First-principles data

Task: estimate the DD-PBE0 on HSE06 geometries result for a substitutional silver impurity adjacent to hydrogen in an interstitial position in diamond cubic silicon [Fd-3m] (charge 0, spin 1, about C3v symmetry, nucleus: Si with 4 Si at 2.34 to 2.36 Å, 5.81 Å from the atom with the most spin, mean of 3 alike) (remark: not fully relaxed; the isotropic part lacks core polarization).
Answer: isotropic ²⁹Si hyperfine coupling a -3.76 MHz and axial ²⁹Si hyperfine coupling b (A∥ = a + 2b) -0.68 MHz

Q: What does DFT-HSE06 give for silicon-site aluminum adjacent to carbon-site oxygen in 4H-silicon carbide (4H polytype, charge 0, spin 1/2, on the hexagonal site of C and the quasi-cubic site of Si, about C1 symmetry, nucleus: Si with 3 C at 1.85 to 1.86 Å, with the most spin) (remark: the isotropic part lacks core polarization)?
A: The isotropic ²⁹Si hyperfine coupling a is -357 MHz and the axial ²⁹Si hyperfine coupling b (A∥ = a + 2b) is -64.0 MHz.

Task: estimate the DD-PBE0 on HSE06 geometries result for silicon-site aluminum adjacent to antisite silicon on the nitrogen sublattice in β-silicon nitride (charge +1, spin 1/2, on the N site with 3 Si at a mean 1.73 Å, about C1 symmetry, nucleus: Si with 1 N at 1.92 Å, 2 Si at 2.21 Å and 1 Al at 2.49 Å, part of the defect and with the most spin) (remark: this charge is never the stable one; the isotropic part lacks core polarization).
Answer: isotropic ²⁹Si hyperfine coupling a -260 MHz and axial ²⁹Si hyperfine coupling b (A∥ = a + 2b) -73.4 MHz

Q: What does r2SCAN on HSE06 geometries give for oxygen-site nitrogen adjacent to oxygen-site sulfur in α-quartz silica (charge 0, spin 1/2, about C1 symmetry, nucleus: Si with 3 O at 1.61 to 1.62 Å and 1 N at 1.69 Å, 1.69 Å from the atom with the most spin) (remark: the isotropic part lacks core polarization)?
A: The isotropic ²⁹Si hyperfine coupling a is 36.9 MHz and the axial ²⁹Si hyperfine coupling b (A∥ = a + 2b) is -0.79 MHz.